Simulation summary

Task: estimate the GGA-PBEsol result for the (0 0 1) surface of monoclinic Cu₄Ni₃ in C2/m (film 5.2 angstroms in thickness).
Answer: magnetic moment per atom 0.16 μB/atom

Task: estimate the HISS result for the (0 1 0) surface of orthorhombic B₂FeMn in Amm2 (film 5.8 angstroms in thickness).
Answer: magnetic moment per atom 1.50 μB/atom

Q: What does HSE06 give for the (1 0 1) surface of tetragonal BaFe₂Si₂ in I4/mmm (film 3.8 angstroms in thickness)?
A: The magnetic moment per atom is 0.85 μB/atom.

Task: estimate the r²SCAN result for orthorhombic Co₄Ir₃ in Imm2 (remark: not the ground state).
Answer: magnetic moment per atom 1.19 μB/atom